DFT results

| Formula | System | Method | Remark | C 1s core ionization energy (relative to the vacuum level of the surface with no adsorbate, calibrated using one experimental peak) [eV] |
|---|---|---|---|---|
| α-cristobalite SiO2(101) with 4.9 F per nm² | C atom (bonded to 3 H and N; one of 2 alike) of intact adsorbed HNMe2, coverage 0.61 per nm² | PBEsol ΔSCF on r²SCAN+rVV10 geometries | its lab check passed, but had no case like this | 292.28 |